Computed values

With r²SCAN+rVV10, we obtain for I-42d CdSnP2(100) on I-42d MgGeAs2(001), fit 3 (remark: not checked against measurements) a hole barrier from CdSnP2 into MgGeAs2 of -0.09 eV.
Calculations on a film of orthorhombic ZnAs(001) on orthorhombic GeSe(100) with r²SCAN+rVV10 with HSE06 band edges yield a hole barrier from ZnAs into GeSe of 0.29 eV and an electron barrier from GeSe into ZnAs of -0.13 eV.
Calculations on Fd-3m ZnAl2O4(100) on Immm K2PtS2(011) with r²SCAN+rVV10 with HSE06 band edges (remark: this method missed its lab check) yield a hole barrier from ZnAl2O4 into K2PtS2 of -2.92 eV and an electron barrier from K2PtS2 into ZnAl2O4 of 0.73 eV.
Calculations on Pnnm FeSe2(010) on P4/mmm K2PdCl4(001) with r²SCAN+rVV10 with HSE06 band edges yield a hole barrier from FeSe2 into K2PdCl4 of 0.35 eV and an electron barrier from K2PdCl4 into FeSe2 of -1.14 eV.
Calculations on a film of rhombohedral Bi2Te2Se(0001) on tetragonal CsAgO(110) with r²SCAN+rVV10 with HSE06 band edges (remark: this method missed its lab check) yield a hole barrier from Bi2Te2Se into CsAgO of -0.07 eV and an electron barrier from CsAgO into Bi2Te2Se of -2.57 eV.
Calculations on a film of cubic ZnGa2O4(100) on cubic NdN(100) with r²SCAN+rVV10 with HSE06 band edges (remark: 4f levels left out; this method missed its lab check) yield a hole barrier from ZnGa2O4 into NdN of -2.64 eV and an electron barrier from NdN into ZnGa2O4 of 1.25 eV.
With r²SCAN+rVV10 with HSE06 band edges, we obtain for P4/nmm Bi2OS2(001) on R-3m Ba3Nb2O8(01-12) a hole barrier from Bi2OS2 into Ba3Nb2O8 of 2.35 eV and an electron barrier from Ba3Nb2O8 into Bi2OS2 of -3.18 eV.
With r²SCAN+rVV10 with HSE06 band edges, we obtain for a film of rhombohedral GeTe(11-20) on cubic ZnTe(110) (remark: this method missed its lab check) a hole barrier from GeTe into ZnTe of 0.66 eV.
With r²SCAN+rVV10 with HSE06 band edges, we obtain for a film of tetragonal BaTiO3(100) on hexagonal MoS2(0001) a hole barrier from BaTiO3 into MoS2 of -1.37 eV and an electron barrier from MoS2 into BaTiO3 of 0.46 eV.
With DFT-HSE06, we obtain for I-42d ZnSiAs2(100) on P-4m2 Si3Ge(110) [diamond structure (100)], fit 3 (remark: not checked against measurements) a hole barrier from ZnSiAs2 into Si3Ge of 0.07 eV.
With r²SCAN+rVV10 with HSE06 band edges, we obtain for a film of cubic Sr3BiN(110) on orthorhombic CaPtO3(110) (remark: this method missed its lab check) a hole barrier from Sr3BiN into CaPtO3 of 1.10 eV.
With r²SCAN+rVV10 with HSE06 band edges, we obtain for a film of cubic Sr3BiN(110) on tetragonal InGaSb2(100) [zincblende (110)] (remark: this method missed its lab check) a hole barrier from Sr3BiN into InGaSb2 of -0.03 eV.
With r²SCAN+rVV10 with HSE06 band edges, we obtain for a film of rhombohedral Ge4As2Te7(0001) on rhombohedral ZnGeO3(0001) a hole barrier from Ge4As2Te7 into ZnGeO3 of 2.16 eV and an electron barrier from ZnGeO3 into Ge4As2Te7 of -2.16 eV.
In experiments on the interface of AlSb with InAs, the valence band offset is 0.18 eV (AlSb's edge is the higher, (001) face). Calculations on a film of cubic InAs(100) on cubic AlSb(100), coincidence cell 2 with r²SCAN+rVV10 with dielectric-dependent hybrid r²SCAN band edges yield a hole barrier from InAs into AlSb of -0.09 eV.
With DFT-HSE06, we obtain for I-42d MgGeP2(101) on I-42d MgGeAs2(101), fit 2 (remark: this method missed its lab check) a hole barrier from MgGeP2 into MgGeAs2 of -0.56 eV and an electron barrier from MgGeAs2 into MgGeP2 of -0.01 eV.
Calculations on a film of rhombohedral Bi2Te3(0001) on rhombohedral NiTiO3(0001) with r²SCAN+rVV10 with HSE06 band edges yield a hole barrier from Bi2Te3 into NiTiO3 of 0.88 eV and an electron barrier from NiTiO3 into Bi2Te3 of -3.20 eV.